Computed values

Within r2SCAN+rVV10, a zero-bias MIM junction of FE ZrO<sub>2</sub>(111) (Pca2_1) with Ru(0001) on both sides (6 cation planes thick, hcp Ru strained to fit the film, abrupt single-domain model, polarization counted from cubic fluorite, with 1 O removed for each outermost cation at its top interface, polarized toward the top interface, planes counted from the interface that the polarization points away from) (remark: not checked against measurements) is found to have a N(E<sub>F</sub>) in cation plane 1 of 0.10 per eV per cation, a N(E<sub>F</sub>) in cation plane 2 of 0.0058 per eV per cation, a N(E<sub>F</sub>) in cation plane 3 of 0.00041 per eV per cation, a N(E<sub>F</sub>) in cation plane 4 of 0.00085 per eV per cation, a N(E<sub>F</sub>) in cation plane 5 of 0.014 per eV per cation and a N(E<sub>F</sub>) in cation plane 6 of 0.23 per eV per cation.